C11H12FIN4O3 [P1], at 0.5 GPa
functional: r²SCAN+D3(BJ)
computed Eg (direct): 3.253 eV

rhombohedral MoIn6O12 [R-3]
functional: B1WC
computed Eg (direct): 3.642 eV

ZrTiSSe3 [Pm], +1.5% uniaxial strain along [001], other dimensions held
functional: HSE12s
computed Eg (direct): 0.853 eV

TiS2, sheet, +1% biaxial strain in its plane
functional: GFN1-xTB (tight binding)
computed Eg (direct): 0.550 eV

SnGe2Si5 [Pmm2]
functional: PBE0
computed Eg (direct): 1.610 eV

monoclinic ordered PbZnSe1.5Te0.5 [C2]
functional: PBE0
computed Eg (direct): 2.420 eV

orthorhombic BiSbO4 [Cmc21]
functional: GGA-PBEsol
computed Eg (direct): 2.711 eV

monoclinic BaGe3Te4 [Pm], ε_biax = +1.5% in the (100) plane
functional: B3LYP
computed Eg (direct): 1.448 eV

monoclinic ordered In0.4Ga0.6P0.8Sb0.2 [Cm], uniaxial [010] strain of +2.4%, laterally clamped
functional: LAK
computed Eg (direct): 1.411 eV

monoclinic C6H6S6 [P21/c], uniaxial strain ε = +2.4% along [010]
functional: r²SCAN+D3(BJ)
computed Eg (direct): 2.546 eV

rhombohedral Ga2CaGeO6 [R-3]
functional: LDA
computed Eg (direct): 3.853 eV

LaNa3Se3 [R-3]
functional: r²SCANh
computed Eg (direct): 3.725 eV
median ħω of optical transitions: 6.321 eV

orthorhombic HOF [P212121]
functional: mBJ
computed Eg (direct): 7.677 eV

double perovskite NbLa2LiO6, uniaxial strain ε = -0.5% along [001]
functional: GGA-PBEsol
computed Eg (direct): 3.527 eV

double perovskite TaLa2NaO6, [010], [001] shear strain component = +1.5%
functional: HSE
computed Eg (direct): 5.876 eV
energy relative to the unstrained structure: 0.651 meV per atom
shear stress component: 0.997 GPa

trigonal ordered Ti0.25Zr0.75S0.25Se1.75 [P3m1], ε_biax = +2.4% in the (0001) plane
functional: r²SCAN+D3(BJ)
computed Eg (direct): 0.290 eV